- a-InGaZnO4 obtained at a quenching rate of 270 K ps⁻¹, O atom (bonded to 2 In, 1 Ga and 1 Zn; 3.46 Å from the defect) at interstitial H (charge -1; as a hydroxyl; nearest metals In at 2.4 Å, In at 2.6 Å, Zn at 2.6 Å, Zn at 2.8 Å and Ga at 2.9 Å): r2SCAN meta-GGA (remark: not checked against measurements; a learned potential made the glass; it may ionize in a larger cell; metals trap two of the electrons, and in HSE06 such forms are almost never as stable as charge +1; includes a lasting rearrangement of the glass; without the cell's charged background, about 0.2 eV higher per unit of positive charge; with the core hole its sign may differ) O 1s binding energy shift without final-state effects, relative to the O average in the defect-free film -0.11 eV, initial-state O 1s core-level shift (CLS) from the same atom's binding energy in the pristine structure 0.15 eV
- am-Ga2O3, O atom (neighbours Ga at 1.76 Å (which has 4 O), Ga at 1.90 Å (4 O), Ga at 2.05 Å (6 O); 3.6 Å from the defect) at an O vacancy with one H 2.3 Å away (charge -1; as H on metal; the missing O was bonded to 3 Ga; the metals nearest to the vacant site are Ga at 1.0 Å, Ga at 1.7 Å, Ga at 3.0 Å, Ga at 3.5 Å and Ga at 3.6 Å): r2SCAN meta-GGA (remark: not checked against measurements; a learned potential made the glass; metals trap two of the electrons; includes a lasting rearrangement of the glass; without the cell's charged background, about 0.2 eV higher per unit of positive charge; with the core hole its sign may differ) O 1s binding energy shift without final-state effects, relative to the O average in the defect-free film -0.73 eV, initial-state O 1s core-level shift (CLS) from the same atom's binding energy in the pristine structure -1.20 eV
- amorphous In-Zn-O with In:Zn = 1:5, O atom (bonded to 1 In and 3 Zn; 2.70 Å from the defect) at an O vacancy (charge 0; the missing O was bonded to 1 In and 3 Zn; nearest metals In at 2.1 Å, Zn at 2.2 Å, Zn at 2.5 Å, Zn at 2.7 Å and Zn at 3.1 Å): r2SCAN meta-GGA (remark: not checked against measurements; a learned potential made the glass; it may ionize in a larger cell; with the core hole its sign may differ) O 1s binding energy shift without final-state effects, relative to the O average in the defect-free film 0.22 eV, initial-state O 1s core-level shift (CLS) from the same atom's binding energy in the pristine structure 0.18 eV
- amorphous In-Ga-O with In:Ga = 1:2, O atom (bonded to 1 In and 2 Ga; 2.77 Å from the defect) at an O vacancy (charge +2; the missing O was bonded to 1 In and 3 Ga; nearest metals Ga at 1.8 Å, Ga at 2.3 Å, In at 2.8 Å, Ga at 3.2 Å and Ga at 3.5 Å): r2SCAN meta-GGA (remark: not checked against measurements; a learned potential made the glass; without the cell's charged background, about 0.2 eV higher per unit of positive charge; with the core hole its sign may differ) O 1s binding energy shift without final-state effects, relative to the O average in the defect-free film 0.50 eV, initial-state O 1s core-level shift (CLS) from the same atom's binding energy in the pristine structure 0.04 eV
- a-InGaZnO (In:Ga:Zn = 2:3:1), O atom (bonded to 2 In and 1 Ga; 2.92 Å from the defect) at an O vacancy (charge 0; the missing O was bonded to 1 In, 2 Ga and 1 Zn; nearest metals In at 1.6 Å, Ga at 1.7 Å, Ga at 2.3 Å, Zn at 2.8 Å and Ga at 3.4 Å): r2SCAN meta-GGA (remark: not checked against measurements; a learned potential made the glass; with the core hole its sign may differ) O 1s binding energy shift without final-state effects, relative to the O average in the defect-free film -0.68 eV, initial-state O 1s core-level shift (CLS) from the same atom's binding energy in the pristine structure -0.22 eV
- a-InGaZnO (In:Ga:Zn = 3:2:1), O atom (bonded to 2 In and 1 Ga; 2.57 Å from the defect) at interstitial H (charge -1; as H on metal; nearest metals Zn at 1.7 Å, In at 2.0 Å, Ga at 3.0 Å, In at 3.3 Å and Zn at 3.4 Å): r2SCAN meta-GGA (remark: not checked against measurements; a learned potential made the glass; usually not the lowest form at this charge; includes a lasting rearrangement of the glass; without the cell's charged background, about 0.2 eV higher per unit of positive charge; with the core hole its sign may differ) O 1s binding energy shift without final-state effects, relative to the O average in the defect-free film 0.11 eV, initial-state O 1s core-level shift (CLS) from the same atom's binding energy in the pristine structure -0.35 eV
- amorphous In-Zn-O with In:Zn = 2:1, O atom (bonded to 3 In and 1 Zn; 2.63 Å from the defect) at an O vacancy with one H 3.7 Å away (charge -1; as H on metal; the missing O was bonded to 1 In and 2 Zn; the metals nearest to the vacant site are Zn at 1.7 Å, In at 1.8 Å, Zn at 1.8 Å, Zn at 3.0 Å and In at 3.4 Å): r2SCAN meta-GGA (remark: not checked against measurements; a learned potential made the glass; it may ionize in a larger cell; metals trap two of the electrons, and in HSE06 such forms are almost never as stable as charge +1; without the cell's charged background, about 0.2 eV higher per unit of positive charge; with the core hole its sign may differ) O 1s binding energy shift without final-state effects, relative to the O average in the defect-free film 0.20 eV, initial-state O 1s core-level shift (CLS) from the same atom's binding energy in the pristine structure 0.32 eV
- amorphous In-Ga oxide (In:Ga = 1:1), O atom (bonded to 2 In and 1 Ga; 3.73 Å from the defect) at an O vacancy holding two H (charge 0; as two H on metals; the missing O was bonded to 3 Ga; nearest metals Ga at 1.6 Å, Ga at 2.1 Å, Ga at 2.4 Å, In at 3.3 Å and Ga at 3.4 Å): r2SCAN meta-GGA (remark: not checked against measurements; a learned potential made the glass; includes a lasting rearrangement of the glass; with the core hole its sign may differ) O 1s binding energy shift without final-state effects, relative to the O average in the defect-free film -0.32 eV, initial-state O 1s core-level shift (CLS) from the same atom's binding energy in the pristine structure 0.09 eV